With r²SCAN, we obtain for Y₄GaPS₂ (No. 10) a real part of the dielectric function at 633 nm of 2.5 and an ε″(633 nm) of 8.6.
Calculations on WRh₂Ir (No. 40) with r²SCAN yield a real part of the dielectric function at 633 nm of 21 and an ε″(633 nm) of 42.
With r²SCAN, we obtain for V₃C₂ (No. 11) a real part of the dielectric function at 633 nm of 0.47 and an ε″(633 nm) of 24.
Calculations on Zr₃Bi (No. 123) with r²SCAN yield a real part of the dielectric function at 633 nm of -0.42 and an ε″(633 nm) of 19.